Computed values

Task: estimate the HSE06 on r2SCAN geometries result for an O atom (bonded to 2 Ga and 1 Zn; 3.91 Å from the defect) at interstitial H (charge -1; as a hydroxyl; nearest metals Zn at 2.4 Å, Ga at 2.5 Å, Ga at 2.6 Å, Zn at 2.6 Å and Ga at 2.9 Å) in amorphous Ga-Zn-O with Ga:Zn = 1:1 (remark: such values missed their lab check; a learned potential made the glass; metals trap two of the electrons).
Answer: ¹⁷O quadrupole coupling C_Q (eQV_zz/h) 5.47 MHz